Calculated properties

crystal  space group  case  method  remark  result
AgSn₂Se₃  #71  biaxially strained by +2% in the (001) plane, cell otherwise fixed  DFT (r2SCAN)  -  DOS within ~0.2 eV of EF 0.360 states/eV per atom; elastic strain energy 8.147 meV/atom; average in-plane stress (σxx + σyy)/2 (tensile > 0) 2.591 GPa
Rh2Au  P-3m1  -  vdW-DF2  doubtful: it includes the strain energy of another functional's geometry  formation energy from the elements 0.37 eV atom⁻¹
SrCu₂O₄  #88  -  HSE03  -  calculated smallest direct gap 1.978 eV; median optical excitation energy 4.038 eV
CdOsCl6  R-3  -  DFT (r2SCAN)  -  DOS within ~0.2 eV of EF 0.457 states/eV per atom; spin polarisation of the electronic states near the Fermi level -100 %; maximum atom-resolved spin moment 1.472 μB